## LaCrS3 (Pnma), (010) surface, 7.5 Å film
AM05 results
calculated VBM–CBM gap: 0.00 eV